First-principles data

The Hᵢ–Nᵢ center in w-AlN (charge 0, C1 symmetry, atom: the defect's H, with 1 N as neighbours) was studied in DFT-r2SCAN, where its H...N separation to the closest acceptor toward which the N-H bond is directed equals 2.14 angstrom, its N···N separation in the N–H···N contact with the nearest acceptor that the bond faces equals 3.02 angstrom and its N-H···N angle to the nearest acceptor that the N-H bond points toward equals 143 degrees.
Within DFT-r2SCAN, the Mg_{Si}–Hᵢ center in beta-Si₃N₄ (charge -1, C1 symmetry, atom: the defect's H, with 1 N as neighbours) (remark: further local modes may be missing) is found to have a H...N separation to the closest acceptor toward which the N-H bond is directed of 1.73 angstrom, a N···N separation in the N–H···N contact with the nearest acceptor that the bond faces of 2.77 angstrom and a N-H···N angle to the nearest acceptor that the N-H bond points toward of 169 degrees.
The Cd_{Ga}–Hᵢ center in wurtzite GaN in #186 (charge 0, Cs symmetry, atom: the defect's H, with 1 N as neighbours) was studied in DFT-r2SCAN, where its H...N separation to the closest acceptor toward which the N-H bond is directed equals 2.2 angstrom, its N···N separation in the N–H···N contact with the nearest acceptor that the bond faces equals 2.89 angstrom and its N-H···N angle to the nearest acceptor that the N-H bond points toward equals 123 degrees.